NbSn2 (#70), relaxed using the r2SCAN functional, a the shortest axis and c the longest by LAK => ballistic-limit conductance per cross-sectional area, current crossing the (001) plane 0.292 ×10¹⁵ S/m², ballistic-limit conductance per cross-sectional area, current crossing the (100) plane 0.349 ×10¹⁵ S/m², ballistic-limit conductance per cross-sectional area, current crossing the (010) plane 0.407 ×10¹⁵ S/m², ballistic-limit conductance per cross-sectional area, current crossing the (110) plane 0.374 ×10¹⁵ S/m², ballistic-limit conductance per cross-sectional area, current crossing the (101) plane 0.346 ×10¹⁵ S/m², ballistic-limit conductance per cross-sectional area, current crossing the (011) plane 0.398 ×10¹⁵ S/m²
LuAu3Al7 (#167), geometry optimized at the r²SCAN level by HSE06 => ballistic-limit conductance per cross-sectional area, current crossing the (0001) plane 0.181 ×10¹⁵ S/m², ballistic-limit conductance per cross-sectional area, current crossing the (10-10) plane 0.309 ×10¹⁵ S/m², ballistic-limit conductance per cross-sectional area, current crossing the (11-20) plane 0.301 ×10¹⁵ S/m², ballistic-limit conductance per cross-sectional area, current crossing the (10-11) plane 0.294 ×10¹⁵ S/m²
Ru2B3 (#194), geometry optimized at the r²SCAN level by PBEsol => ballistic-limit conductance per cross-sectional area, current crossing the (0001) plane 0.346 ×10¹⁵ S/m², ballistic-limit conductance per cross-sectional area, current crossing the (10-10) plane 0.503 ×10¹⁵ S/m², ballistic-limit conductance per cross-sectional area, current crossing the (11-20) plane 0.537 ×10¹⁵ S/m², ballistic-limit conductance per cross-sectional area, current crossing the (10-11) plane 0.515 ×10¹⁵ S/m²
LaRhGe2 (#63), r2SCAN cell and atomic positions, with b > a > c by HSE06 => ballistic-limit conductance per cross-sectional area, current crossing the (001) plane 0.641 ×10¹⁵ S/m², ballistic-limit conductance per cross-sectional area, current crossing the (100) plane 0.555 ×10¹⁵ S/m², ballistic-limit conductance per cross-sectional area, current crossing the (010) plane 0.259 ×10¹⁵ S/m², ballistic-limit conductance per cross-sectional area, current crossing the (110) plane 0.544 ×10¹⁵ S/m², ballistic-limit conductance per cross-sectional area, current crossing the (101) plane 0.595 ×10¹⁵ S/m², ballistic-limit conductance per cross-sectional area, current crossing the (011) plane 0.626 ×10¹⁵ S/m²